First-principles data

rev-vdW-DF2 gives neutral Ru on the La site (3-fold site) in CaLa<sub>2</sub>Ru in C2/m (24-atom supercell, referenced to the pure elements) (remark: doubtful: it includes the strain energy of another functional's geometry) a defect formation energy of 2.92 eV.
PET-MAD-S 1.6 (machine-learned potential) gives BeCu<sub>2</sub>Br<sub>4</sub> in I-42m a cell volume per atom of 23.8 Å3/atom.
MACE-MPA-0 (machine-learned potential) gives the Hf<sub>5</sub>Ru<sub>4</sub>Ni (101) surface in P4/mmm (12.5 Å thick layer) (remark: doubtful: the cells may differ in a second way, such as a distortion that only some of them made, so their differences needn't come from the stated change) a surface formation energy of 2.48 J/m².
PET-OMat-S (machine-learned potential) gives BeHgS2 in Pmn21 a formation energy of -0.52 eV atom⁻¹.
HSE06 predicts that neutral interstitial F in CsAgZrF<sub>6</sub> in P312 (calculated in a cell of 27 atoms) has a maximum change in position of a host atom of 1.463 Å.
r²SCAN+SOC gives an Al atom occupying a Ge lattice site (site 6 of 7) in ordered Sn<sub>0.5</sub>Ge<sub>0.4375</sub>Si<sub>0.0625</sub> in P1 (1 in every 14 substituted) an average DOS within approximately ±0.4 eV of the Fermi level of 0.132 states/eV per atom.
r2SCAN gives Ag substituting for Ti (7-fold site) in Ti3B4 in C2/m (1 in 15) an average DOS within approximately ±0.4 eV of the Fermi level of 0.348 states/eV per atom.
r2SCAN gives MgZr<sub>3</sub>Co<sub>3</sub>Ru in Cm a cell volume per atom of 15.9 Å3/atom.
TASK predicts that ordered Rb<sub>0.5</sub>Li<sub>0.5</sub>HBrCl in C2 (remark: doubtful) has an electron band mass of 1.83 m_0.
HSE06 predicts that the Sr<sub>3</sub>SiO (100) surface in Pnma (10.6 Å thick layer) has a valence band maximum below the vacuum level of 1.99 eV.
PBEsol+DMFT predicts that the CrIr<sub>5</sub> (110) surface in Amm2 (4.6 Å thick layer) has a maximum PM-phase persistent d-shell moment of 1.294 μB, a largest equal-time local magnetic moment of any d shell of 2.502 μB and a quasiparticle mass enhancement of 1.269.
LDA predicts that the Hg<sub>3</sub>Se<sub>2</sub>Te (010) surface in Cc (13.3 Å thick layer) (remark: doubtful: it includes the strain energy of another functional's geometry) has a surface formation energy of 0.28 J/m².
PET-OMAD-S (machine-learned potential) gives Al8PNAs2Bi2Sb2 in Pm a formation energy of -0.14 eV atom⁻¹.
HSE06 gives a neutral Sr vacancy in SrMg<sub>2</sub>Pd in Cmcm (calculated in a cell of 32 atoms) an average DOS within approximately ±0.4 eV of the Fermi level of 0.445 states/eV per atom.
PBEsol gives the BaZnO<sub>2</sub> (100) surface in Pnma (14.9 Å thick layer) a valence band maximum below the vacuum level of 3.09 eV.
r²SCAN+rVV10 gives the Hf<sub>3</sub>MnIr<sub>2</sub> (110) surface in P4/mmm (6.9 Å thick layer) an average DOS within approximately ±0.2 eV of the Fermi level of 0.526 states/eV per atom, a spin polarization P close to the Fermi level of -19.15 % and a maximum local spin moment of 3.999 μB.
PBEsol predicts that Mg substituting for Si (9-fold site) in Nb5Si3 in Fmmm (1 in 12) has a substitutional energy of 3.51 eV.
PBEsol predicts that an Au atom occupying a Co lattice site in Ti<sub>2</sub>Mn<sub>2</sub>IrCoGe<sub>2</sub> in P-4m2 (1 in every 4 substituted) has an average DOS within approximately ±0.4 eV of the Fermi level of 0.430 states/eV per atom, a spin polarization P close to the Fermi level of 17.86 %, a net magnetic moment of the simulation cell (spin only) of 1.933 μB and a maximum local spin moment of 0.478 μB.
HSE06 gives the BaVNiAs<sub>2</sub> (100) surface in I-4m2 (7.9 Å thick layer) a valence band maximum below the vacuum level of 3.75 eV.
N12-SX gives Hf<sub>2</sub>Ti<sub>2</sub>N in Cmmm (remark: doubtful: it includes the strain energy of another functional's geometry) an excess enthalpy over a mechanical mixture of Cmmm Ti<sub>4</sub>N and Cmmm Hf<sub>4</sub>N of 16.94 meV/atom.
HSE06 gives Cu<sub>2</sub>Ti<sub>3</sub>CrS<sub>8</sub> in R-3m (remark: not the ground state; doubtful) a spin polarization P close to the Fermi level of -72.56 %.
HSE06 gives GeSi<sub>3</sub>C in Cm an average DOS within approximately ±0.4 eV of the Fermi level of 0.045 states/eV per atom.
vdW-DF2 gives Ir3Pt in C2/m an average DOS within approximately ±0.4 eV of the Fermi level of 1.114 states/eV per atom.
HSE12s predicts that a neutral Y vacancy in Y2IrRh3Ge4 in P-4m2 (30-atom cell) has an average DOS within approximately ±0.4 eV of the Fermi level of 0.320 states/eV per atom.
PBEsol gives the BaVNiP<sub>2</sub> (100) surface in I-4m2 (5.8 Å thick layer) (remark: doubtful: the cells may differ in a second way, such as a distortion that only some of them made, so their differences needn't come from the stated change) a surface formation energy of 1.47 J/m².
BEEF-vdW gives Cd substituting for In (site 1 of 2) in In2GaAlAs4 in P3m1 (1 in 8) a substitutional energy of 0.64 eV.
HISS gives the Ba<sub>3</sub>In<sub>2</sub>O<sub>4</sub>S<sub>2</sub> (101) surface in I4/mmm (12.7 Å thick layer) a valence band maximum below the vacuum level of 5.49 eV.
HSE12 predicts that the RhPdZnGa (110) surface in P4mm (6.4 Å thick layer) (remark: doubtful: it includes the strain energy of another functional's geometry) has a surface formation energy of 1.44 J/m².
PBEsol predicts that Ca<sub>2</sub>Pt<sub>3</sub>AlSi<sub>4</sub> in C222 has a lattice parameter along the a axis of 5.767 Å, a unit-cell edge length b of 5.790 Å and a c-axis length of 10.34 Å.
MACE-MPA-0 (machine-learned potential) gives a Mo atom occupying a Zr lattice site (site 3 of 3) in Zr<sub>5</sub>C<sub>3</sub>N<sub>2</sub> in C2/m (1 in every 15 substituted) a substitutional energy of 2.27 eV.
r2SCAN predicts that Ga substituting for Co (next to 4 Co, 4 Pd and 4 Pt) in Co4Pt3Pd in P4/mmm (25% Ga) has an average DOS within approximately ±0.4 eV of the Fermi level of 0.697 states/eV per atom, a spin polarization P close to the Fermi level of -61.33 %, a net magnetic moment of the simulation cell (spin only) of 7.319 μB and a maximum local spin moment of 2.200 μB.
BEEF-vdW predicts that the Pd<sub>3</sub>Au<sub>3</sub>Ag (10-10) surface in P6<sub>3</sub>/m (12.9 Å thick layer) has a computed band gap E<sub>g</sub> of 0.00 eV.